Relaxed structures from a DFT study of As on O's site at the threading edge (a-type) dislocation in ZnO (P63mc)

They can include metastable forms and reference structures, such as a clean host or a free molecule. Learned potentials proposed many of the starting structures, and made any amorphous part.

The defect in the dipole's cell (AsO339Zn340, charge -1), relaxed in r2SCAN:
680
Lattice="27.3351 0 0 1.646 28.0585 -0.0001 0 0 10.4225" pbc="T T T"
Zn 21.324 8.436 0.005
Zn 18.146 8.486 0.004
Zn 24.508 8.485 0.002
Zn 9.108 9.182 0.005
Zn 19.769 11.294 0.012
Zn 22.876 11.289 0.011
Zn 16.698 11.443 0.004
Zn 25.953 11.433 0.003
Zn 7.669 12.107 -0.001
Zn 21.318 14.106 0.015
Zn 18.267 14.245 0.006
Zn 24.376 14.223 0.004
Zn 19.813 17.004 0.011
Zn 22.825 16.975 0.008
Zn 21.33 19.694 0.178
O 9.128 9.229 1.947
O 6.189 9.266 1.939
O 4.568 11.99 1.948
O 4.483 17.636 1.94
O 10.828 17.635 1.941
O 24.058 20.16 1.949
O 2.802 20.448 1.949
O 5.941 20.411 1.93
O 9.362 20.415 1.931
O 4.13 23.211 1.929
As 7.646 23.236 1.917
O 11.156 23.235 1.932
O 5.886 26.104 1.946
O 9.407 26.129 1.947
O 19.635 0.183 1.986
O 23.009 0.207 1.983
O 16.262 0.264 1.984
O 26.436 0.341 1.977
O 12.843 0.453 1.98
O 2.521 0.577 1.966
O 6.003 0.706 1.977
O 9.448 0.694 1.972
O 17.962 2.928 1.985
O 21.323 2.898 1.984
O 14.582 3.044 1.983
O 24.7 2.95 1.981
O 0.775 3.108 1.977
O 4.248 3.308 1.985
O 11.166 3.269 1.984
O 7.708 3.478 1.999
O 19.665 5.643 1.983
O 22.99 5.646 1.982
O 16.337 5.716 1.982
O 26.334 5.732 1.978
O 2.403 5.895 1.977
O 12.979 5.873 1.98
O 5.874 6.204 1.993
O 9.532 6.155 1.992
O 21.324 8.443 1.978
O 18.148 8.495 1.977
O 24.504 8.495 1.975
O 15.019 8.639 1.972
O 27.646 8.641 1.969
O 3.354 8.875 1.957
O 11.973 8.851 1.962
O 19.774 11.307 1.975
O 22.87 11.302 1.973
O 25.94 11.444 1.968
O 16.711 11.455 1.971
O 1.615 11.68 1.959
O 13.7 11.672 1.963
O 10.749 11.965 1.952
O 7.669 12.116 1.953
O 21.318 14.129 1.968
O 24.355 14.241 1.963
O 18.289 14.265 1.966
O 15.298 14.512 1.963
O 27.345 14.504 1.959
O 2.998 14.738 1.95
O 12.311 14.727 1.953
O 6.095 14.912 1.954
O 9.23 14.906 1.955
O 22.802 17.021 1.955
O 19.839 17.057 1.96
O 25.748 17.326 1.954
O 16.888 17.35 1.958
O 1.413 17.547 1.956
O 13.888 17.549 1.959
O 7.658 17.758 1.952
O 21.34 20.01 2.015
O 18.58 20.189 1.954
O 27.038 20.345 1.952
O 15.584 20.362 1.955
O 12.493 20.457 1.951
O 21.278 22.745 1.999
O 17.817 22.932 1.978
O 24.745 22.887 1.978
O 14.438 23.142 1.955
O 28.155 23.097 1.952
O 19.6 25.539 1.988
O 22.963 25.515 1.988
O 16.178 25.723 1.978
O 26.39 25.652 1.976
O 2.507 25.839 1.965
O 12.754 25.916 1.968
Zn 7.652 19.673 2.527
Zn 23.04 21.818 2.544
Zn 4.288 25.089 2.528
Zn 11 25.111 2.532
Zn 16.243 2.143 2.601
Zn 19.635 2.059 2.604
Zn 23.025 2.083 2.602
Zn 26.446 2.216 2.597
Zn 12.819 2.333 2.597
Zn 2.55 2.439 2.598
Zn 6.012 2.584 2.601
Zn 9.397 2.567 2.6
Zn 17.984 4.797 2.607
Zn 21.329 4.766 2.608
Zn 24.683 4.819 2.605
Zn 14.622 4.914 2.604
Zn 0.733 4.97 2.603
Zn 11.207 5.134 2.606
Zn 4.191 5.173 2.606
Zn 7.699 5.374 2.609
Zn 19.721 7.504 2.615
Zn 22.93 7.507 2.614
Zn 16.537 7.569 2.613
Zn 26.121 7.582 2.611
Zn 1.919 7.71 2.605
Zn 13.419 7.696 2.608
Zn 4.931 7.904 2.601
Zn 10.396 7.875 2.605
Zn 18.192 10.347 2.617
Zn 21.321 10.295 2.619
Zn 24.454 10.346 2.616
Zn 15.124 10.491 2.61
Zn 27.533 10.491 2.608
Zn 3.212 10.723 2.595
Zn 12.11 10.702 2.598
Zn 6.152 11.092 2.608
Zn 9.166 11.061 2.611
Zn 22.875 13.145 2.615
Zn 19.758 13.15 2.616
Zn 16.703 13.306 2.608
Zn 25.946 13.293 2.605
Zn 1.6 13.532 2.596
Zn 13.714 13.526 2.599
Zn 4.602 13.834 2.599
Zn 10.711 13.811 2.6
Zn 7.66 13.956 2.606
Zn 21.31 15.957 2.616
Zn 18.254 16.106 2.604
Zn 24.388 16.079 2.602
Zn 15.305 16.368 2.599
Zn 27.337 16.359 2.597
Zn 2.994 16.582 2.601
Zn 12.311 16.572 2.602
Zn 6.106 16.774 2.591
Zn 9.206 16.768 2.591
Zn 22.776 18.839 2.608
Zn 19.874 18.881 2.614
Zn 17.011 19.205 2.596
Zn 25.623 19.178 2.593
Zn 1.292 19.402 2.594
Zn 14 19.405 2.596
Zn 4.383 19.479 2.582
Zn 10.916 19.477 2.584
Zn 19.505 21.883 2.552
Zn 16.071 22.183 2.569
Zn 26.505 22.156 2.563
Zn 2.514 22.304 2.562
Zn 12.762 22.314 2.566
Zn 21.277 24.628 2.593
Zn 17.841 24.803 2.586
Zn 24.712 24.756 2.585
Zn 14.409 25.012 2.577
Zn 28.171 24.966 2.575
Zn 7.652 25.412 2.641
Zn 19.575 27.424 2.598
Zn 22.974 27.398 2.598
Zn 26.404 27.53 2.592
Zn 16.15 27.604 2.592
Zn 2.525 27.71 2.585
Zn 12.724 27.791 2.586
Zn 5.926 27.947 2.58
Zn 9.378 27.97 2.584
Zn 5.705 22.259 2.655
Zn 9.589 22.263 2.655
Zn 7.646 8.384 2.783
O 22.782 18.797 4.548
O 7.652 19.596 4.513
O 4.241 25.127 4.528
O 11.046 25.145 4.53
O 19.635 2.076 4.592
O 23.023 2.104 4.59
O 16.246 2.161 4.591
O 26.443 2.245 4.585
O 2.559 2.447 4.588
O 12.822 2.356 4.59
O 6.008 2.573 4.594
O 9.393 2.556 4.595
O 17.986 4.812 4.588
O 21.328 4.782 4.588
O 24.679 4.839 4.586
O 14.626 4.93 4.587
O 0.733 4.984 4.585
O 11.202 5.144 4.594
O 4.196 5.187 4.593
O 7.702 5.331 4.611
O 19.721 7.51 4.582
O 22.928 7.515 4.581
O 16.54 7.573 4.578
O 26.118 7.586 4.576
O 1.912 7.711 4.566
O 13.422 7.694 4.571
O 4.913 7.902 4.555
O 10.405 7.871 4.562
O 7.637 8.064 4.616
O 18.189 10.343 4.58
O 21.32 10.294 4.582
O 24.456 10.343 4.578
O 15.117 10.482 4.575
O 27.539 10.484 4.572
O 3.216 10.721 4.561
O 12.103 10.697 4.566
O 6.171 11.04 4.555
O 9.144 11.002 4.56
O 19.753 13.141 4.577
O 22.879 13.136 4.575
O 16.688 13.291 4.572
O 25.958 13.281 4.569
O 1.614 13.528 4.565
O 13.699 13.52 4.569
O 4.614 13.808 4.558
O 10.698 13.783 4.562
O 7.66 13.924 4.56
O 21.309 15.939 4.568
O 18.24 16.083 4.564
O 24.4 16.06 4.56
O 15.297 16.36 4.568
O 27.344 16.353 4.565
O 3.013 16.586 4.566
O 12.292 16.574 4.568
O 6.099 16.746 4.557
O 9.211 16.74 4.558
O 19.856 18.832 4.555
O 17.018 19.199 4.566
O 25.611 19.175 4.561
O 1.302 19.399 4.566
O 13.988 19.401 4.569
O 4.423 19.522 4.554
O 10.875 19.519 4.555
O 19.463 21.907 4.596
O 23.093 21.859 4.597
O 16.042 22.184 4.578
O 26.536 22.162 4.575
O 2.566 22.317 4.556
O 12.709 22.325 4.558
O 21.276 24.608 4.606
O 17.841 24.819 4.588
O 24.713 24.777 4.588
O 14.419 25.023 4.574
O 28.162 24.984 4.571
O 7.651 25.271 4.646
O 19.577 27.434 4.595
O 22.972 27.409 4.594
O 16.153 27.624 4.587
O 26.401 27.556 4.585
O 2.518 27.747 4.578
O 12.731 27.817 4.581
O 5.943 27.912 4.571
O 9.358 27.933 4.573
O 5.874 22.36 4.652
O 9.42 22.363 4.651
Zn 7.647 23.289 4.973
Zn 19.634 0.193 5.21
Zn 23.012 0.218 5.205
Zn 16.258 0.273 5.204
Zn 26.444 0.358 5.198
Zn 12.834 0.465 5.198
Zn 2.555 0.557 5.199
Zn 6.002 0.67 5.192
Zn 9.417 0.661 5.2
Zn 17.959 2.938 5.209
Zn 21.324 2.908 5.209
Zn 24.704 2.962 5.204
Zn 0.791 3.11 5.201
Zn 14.576 3.055 5.203
Zn 4.259 3.313 5.196
Zn 11.15 3.269 5.199
Zn 7.702 3.442 5.201
Zn 19.663 5.645 5.209
Zn 22.993 5.649 5.207
Zn 16.33 5.716 5.202
Zn 26.346 5.73 5.198
Zn 2.426 5.895 5.178
Zn 12.957 5.87 5.186
Zn 5.925 6.242 5.155
Zn 9.489 6.175 5.162
Zn 21.324 8.436 5.217
Zn 18.146 8.486 5.216
Zn 24.506 8.486 5.214
Zn 15.017 8.627 5.211
Zn 27.647 8.629 5.208
Zn 11.979 8.842 5.205
Zn 3.342 8.87 5.201
Zn 6.197 9.225 5.211
Zn 9.107 9.181 5.218
Zn 19.769 11.295 5.224
Zn 22.875 11.29 5.223
Zn 16.7 11.443 5.216
Zn 25.951 11.433 5.215
Zn 1.622 11.677 5.205
Zn 13.691 11.667 5.207
Zn 10.733 11.946 5.204
Zn 4.581 11.974 5.202
Zn 7.669 12.102 5.212
Zn 21.318 14.106 5.227
Zn 18.269 14.245 5.218
Zn 24.374 14.223 5.217
Zn 15.279 14.508 5.206
Zn 27.363 14.503 5.203
Zn 3.019 14.744 5.206
Zn 12.288 14.731 5.208
Zn 6.099 14.91 5.203
Zn 9.224 14.904 5.204
Zn 19.815 17.004 5.223
Zn 22.824 16.975 5.22
Zn 25.762 17.331 5.202
Zn 16.872 17.351 5.204
Zn 1.432 17.553 5.206
Zn 13.867 17.553 5.208
Zn 4.509 17.684 5.209
Zn 10.8 17.681 5.211
Zn 7.657 17.761 5.187
Zn 18.583 20.189 5.209
Zn 24.045 20.16 5.207
Zn 15.571 20.365 5.205
Zn 27.047 20.35 5.203
Zn 2.837 20.474 5.195
Zn 6.034 20.485 5.171
Zn 9.267 20.488 5.171
Zn 12.456 20.48 5.197
Zn 21.282 22.703 5.212
Zn 17.797 22.945 5.206
Zn 24.767 22.903 5.207
Zn 14.393 23.149 5.198
Zn 28.199 23.11 5.196
Zn 4.212 23.264 5.175
Zn 11.072 23.284 5.175
Zn 19.6 25.537 5.205
Zn 22.963 25.514 5.206
Zn 16.168 25.734 5.197
Zn 26.4 25.668 5.197
Zn 2.517 25.856 5.18
Zn 12.744 25.925 5.181
Zn 5.899 26.011 5.163
Zn 9.393 26.034 5.164
Zn 21.33 19.694 5.391
O 7.648 23.276 7.027
O 6.042 20.487 7.13
O 9.261 20.491 7.13
O 4.228 23.247 7.142
O 11.057 23.271 7.143
O 5.901 25.985 7.141
O 9.392 26.013 7.143
O 19.635 0.181 7.198
O 23.012 0.204 7.195
O 16.26 0.261 7.196
O 26.44 0.337 7.188
O 12.839 0.449 7.191
O 2.557 0.528 7.188
O 9.413 0.646 7.194
O 6.003 0.66 7.188
O 17.961 2.927 7.196
O 21.324 2.896 7.196
O 24.703 2.948 7.193
O 14.579 3.042 7.195
O 0.791 3.088 7.192
O 4.254 3.292 7.197
O 11.153 3.251 7.199
O 7.702 3.461 7.212
O 19.665 5.642 7.195
O 22.992 5.645 7.193
O 16.336 5.715 7.194
O 26.341 5.725 7.191
O 2.406 5.89 7.189
O 12.973 5.867 7.193
O 9.529 6.15 7.204
O 5.873 6.199 7.204
O 21.325 8.443 7.19
O 18.147 8.495 7.189
O 24.507 8.493 7.187
O 15.016 8.64 7.185
O 27.649 8.641 7.181
O 3.354 8.874 7.17
O 11.972 8.851 7.175
O 9.128 9.229 7.159
O 6.188 9.265 7.151
O 19.773 11.307 7.187
O 22.871 11.302 7.185
O 25.943 11.446 7.18
O 16.709 11.457 7.183
O 1.618 11.687 7.173
O 13.697 11.679 7.176
O 4.568 11.994 7.16
O 10.748 11.969 7.164
O 7.669 12.119 7.165
O 21.318 14.129 7.18
O 24.358 14.242 7.175
O 18.286 14.266 7.178
O 15.293 14.518 7.175
O 27.349 14.511 7.172
O 12.303 14.749 7.171
O 3.006 14.761 7.168
O 6.093 14.916 7.164
O 9.231 14.911 7.165
O 22.804 17.02 7.167
O 19.837 17.056 7.172
O 25.754 17.329 7.168
O 16.882 17.353 7.172
O 1.424 17.561 7.169
O 13.877 17.563 7.172
O 4.506 17.699 7.169
O 10.804 17.696 7.171
O 7.657 17.754 7.153
O 21.34 20.006 7.228
O 18.575 20.189 7.166
O 24.062 20.159 7.161
O 27.055 20.346 7.164
O 15.567 20.363 7.168
O 2.842 20.469 7.159
O 12.452 20.478 7.162
O 21.277 22.742 7.213
O 17.798 22.929 7.194
O 24.762 22.884 7.194
O 14.384 23.134 7.18
O 28.207 23.09 7.177
O 19.597 25.536 7.2
O 22.965 25.512 7.2
O 26.396 25.647 7.187
O 16.172 25.718 7.188
O 2.51 25.835 7.17
O 12.751 25.912 7.173
Zn 5.958 22.4 7.599
Zn 9.336 22.403 7.6
Zn 7.652 25.169 7.607
Zn 16.242 2.141 7.813
Zn 19.635 2.058 7.815
Zn 23.027 2.082 7.814
Zn 26.449 2.212 7.811
Zn 12.817 2.33 7.811
Zn 2.568 2.403 7.809
Zn 6.012 2.545 7.808
Zn 9.382 2.532 7.811
Zn 17.983 4.797 7.819
Zn 21.329 4.765 7.82
Zn 24.685 4.817 7.817
Zn 14.62 4.912 7.816
Zn 0.741 4.956 7.813
Zn 11.199 5.121 7.816
Zn 4.194 5.159 7.817
Zn 7.696 5.36 7.82
Zn 19.721 7.504 7.827
Zn 22.931 7.507 7.826
Zn 16.536 7.57 7.824
Zn 26.125 7.579 7.822
Zn 1.92 7.706 7.816
Zn 13.416 7.693 7.819
Zn 4.931 7.9 7.812
Zn 10.395 7.871 7.816
Zn 18.191 10.348 7.828
Zn 21.321 10.296 7.83
Zn 24.456 10.346 7.827
Zn 15.121 10.493 7.821
Zn 27.536 10.493 7.819
Zn 3.213 10.723 7.806
Zn 12.108 10.703 7.809
Zn 6.152 11.092 7.82
Zn 9.166 11.062 7.823
Zn 22.877 13.146 7.826
Zn 19.756 13.151 7.828
Zn 16.698 13.309 7.819
Zn 25.951 13.296 7.816
Zn 1.608 13.543 7.807
Zn 13.706 13.537 7.809
Zn 4.602 13.837 7.813
Zn 10.71 13.814 7.814
Zn 7.66 13.96 7.818
Zn 21.31 15.958 7.827
Zn 18.249 16.109 7.816
Zn 24.393 16.081 7.813
Zn 15.293 16.377 7.81
Zn 27.35 16.368 7.808
Zn 3.017 16.616 7.809
Zn 12.288 16.605 7.81
Zn 6.104 16.774 7.806
Zn 9.207 16.768 7.806
Zn 22.78 18.839 7.82
Zn 19.871 18.881 7.826
Zn 16.999 19.211 7.807
Zn 25.634 19.184 7.804
Zn 1.326 19.423 7.801
Zn 13.966 19.425 7.803
Zn 4.461 19.57 7.801
Zn 7.652 19.622 7.811
Zn 10.838 19.567 7.803
Zn 23.047 21.818 7.757
Zn 19.496 21.884 7.764
Zn 16.039 22.187 7.78
Zn 26.535 22.161 7.774
Zn 2.605 22.327 7.785
Zn 12.668 22.336 7.789
Zn 21.277 24.626 7.805
Zn 17.838 24.801 7.799
Zn 24.715 24.753 7.798
Zn 14.406 25.008 7.792
Zn 28.174 24.962 7.79
Zn 4.259 25.099 7.8
Zn 11.028 25.122 7.803
Zn 19.574 27.422 7.809
Zn 22.975 27.396 7.81
Zn 26.406 27.526 7.805
Zn 16.147 27.6 7.805
Zn 2.526 27.707 7.797
Zn 5.959 27.842 7.8
Zn 12.722 27.788 7.798
Zn 9.346 27.868 7.803
Zn 7.646 8.382 7.995
O 5.908 22.383 9.572
O 9.386 22.385 9.573
O 7.651 25.239 9.583
O 19.635 2.075 9.803
O 23.024 2.103 9.801
O 16.244 2.16 9.802
O 26.446 2.239 9.797
O 2.565 2.433 9.796
O 12.819 2.35 9.801
O 9.388 2.542 9.803
O 6.008 2.567 9.801
O 17.986 4.811 9.799
O 21.328 4.781 9.799
O 24.681 4.836 9.797
O 14.624 4.928 9.799
O 0.736 4.979 9.795
O 11.199 5.139 9.804
O 4.197 5.184 9.803
O 7.702 5.329 9.82
O 19.721 7.51 9.793
O 22.928 7.514 9.792
O 16.539 7.572 9.789
O 26.119 7.585 9.786
O 1.913 7.71 9.777
O 13.421 7.693 9.782
O 4.913 7.901 9.766
O 10.404 7.871 9.773
O 7.637 8.064 9.829
O 18.188 10.343 9.791
O 21.32 10.294 9.793
O 24.458 10.342 9.789
O 15.115 10.483 9.785
O 27.541 10.485 9.782
O 3.219 10.723 9.772
O 12.101 10.698 9.777
O 6.172 11.042 9.766
O 9.143 11.004 9.771
O 19.752 13.141 9.788
O 22.88 13.136 9.786
O 16.686 13.292 9.783
O 25.961 13.281 9.78
O 1.619 13.532 9.775
O 13.694 13.524 9.778
O 4.619 13.813 9.771
O 10.693 13.788 9.774
O 7.66 13.93 9.771
O 21.309 15.939 9.78
O 18.237 16.084 9.775
O 24.402 16.06 9.771
O 15.291 16.363 9.779
O 27.35 16.356 9.776
O 3.024 16.598 9.772
O 12.28 16.586 9.774
O 6.109 16.758 9.768
O 9.2 16.752 9.769
O 19.854 18.833 9.767
O 22.783 18.798 9.76
O 17.014 19.201 9.777
O 25.615 19.178 9.772
O 1.312 19.405 9.774
O 13.978 19.406 9.777
O 4.453 19.558 9.768
O 7.651 19.638 9.78
O 10.844 19.554 9.769
O 19.46 21.907 9.805
O 23.095 21.86 9.806
O 16.031 22.187 9.786
O 26.547 22.165 9.783
O 2.602 22.328 9.772
O 12.673 22.335 9.775
O 21.276 24.609 9.817
O 17.837 24.82 9.8
O 24.717 24.778 9.8
O 14.408 25.026 9.785
O 28.172 24.987 9.783
O 4.275 25.117 9.787
O 11.012 25.134 9.788
O 19.576 27.433 9.806
O 22.972 27.409 9.805
O 16.15 27.622 9.798
O 26.404 27.554 9.796
O 2.523 27.734 9.787
O 12.726 27.804 9.79
O 5.957 27.879 9.784
O 9.345 27.9 9.786
Zn 7.647 23.295 10.031
Zn 19.634 0.192 10.42
Zn 23.015 0.217 10.415
Zn 16.255 0.272 10.415
Zn 26.452 0.351 10.409
Zn 2.57 0.535 10.4
Zn 12.826 0.458 10.409
Zn 9.402 0.64 10.4
Zn 6.002 0.667 10.399
Zn 17.958 2.937 10.419
Zn 21.325 2.907 10.42
Zn 24.708 2.959 10.415
Zn 0.798 3.103 10.408
Zn 14.573 3.052 10.413
Zn 4.259 3.309 10.405
Zn 11.143 3.263 10.407
Zn 7.701 3.438 10.408
Zn 19.663 5.644 10.419
Zn 22.995 5.648 10.418
Zn 16.328 5.715 10.412
Zn 26.349 5.727 10.407
Zn 2.427 5.894 10.388
Zn 12.954 5.868 10.395
Zn 5.925 6.241 10.365
Zn 9.488 6.174 10.372
Zn 15.016 8.627 10.42
Zn 27.647 8.629 10.418
Zn 11.979 8.843 10.415
Zn 3.342 8.871 10.411
Zn 6.196 9.226 10.421
Zn 1.624 11.68 10.414
Zn 13.689 11.671 10.416
Zn 4.582 11.979 10.412
Zn 10.731 11.95 10.415
Zn 15.275 14.51 10.415
Zn 27.366 14.504 10.413
Zn 12.284 14.742 10.413
Zn 3.023 14.755 10.411
Zn 6.102 14.922 10.416
Zn 9.221 14.916 10.417
Zn 25.766 17.332 10.41
Zn 16.868 17.352 10.413
Zn 1.439 17.558 10.414
Zn 13.859 17.557 10.416
Zn 4.52 17.713 10.403
Zn 10.788 17.71 10.404
Zn 7.656 17.788 10.414
Zn 18.581 20.189 10.42
Zn 24.048 20.16 10.417
Zn 15.564 20.367 10.414
Zn 27.054 20.352 10.412
Zn 2.847 20.48 10.405
Zn 12.445 20.485 10.406
Zn 6.035 20.605 10.394
Zn 9.265 20.607 10.395
Zn 21.282 22.703 10.42
Zn 17.789 22.944 10.412
Zn 24.774 22.903 10.413
Zn 14.37 23.148 10.395
Zn 28.222 23.109 10.394
Zn 4.312 23.221 10.371
Zn 10.972 23.239 10.373
Zn 19.598 25.536 10.416
Zn 22.964 25.514 10.417
Zn 16.16 25.732 10.41
Zn 26.407 25.665 10.41
Zn 2.537 25.844 10.404
Zn 12.724 25.913 10.404
Zn 5.994 25.964 10.388
Zn 9.299 25.988 10.387
